{"formula": "O2 Rb1 Sc1", "sg": "No. 166", "xc": "r2SCAN meta-GGA", "Wulff shape elongation": 1.12, "ECS flatness": 1, "percentage area of the main crystallographic form in the equilibrium habit [%]": 85, "area-weighted mean surface energy from the Wulff construction [J/m²]": 0.48, "formation energy of a 5-nanometer particle [eV/atom]": -2.870, "sphericity of the Wulff shape": 0.848}
{"formula": "I1 La1 Ni1", "sg": "No. 194", "xc": "HSE06 hybrid DFT", "calculated energy band gap [eV]": 0.00}